First-principles data

Compound; Space group; Method; Result
Cu₂ZnSnSe₃S; Cm, monoclinic; r²SCAN; "elastic stiffness C11 110 GPa; elastic stiffness C12 33.2 GPa; elastic stiffness C13 55.7 GPa; elastic stiffness C22 115 GPa; elastic stiffness C23 55.5 GPa; elastic stiffness C33 90.6 GPa"
MnFeGe; P-3m1, trigonal; r²SCAN; "elastic stiffness C11 227 GPa; elastic stiffness C12 105 GPa; elastic stiffness C13 42.9 GPa; elastic stiffness C33 110 GPa; elastic stiffness C44 54.1 GPa; elastic stiffness C14 -14.1 GPa"
Ru₂AlSn; Fm-3m, cubic; r²SCAN; "elastic stiffness C11 372 GPa; elastic stiffness C12 138 GPa; elastic stiffness C44 107 GPa"
Ni₄Rh₃; C2/m, monoclinic; r²SCAN; "elastic stiffness C11 371 GPa; elastic stiffness C12 187 GPa; elastic stiffness C13 135 GPa; elastic stiffness C22 311 GPa; elastic stiffness C23 180 GPa; elastic stiffness C33 364 GPa"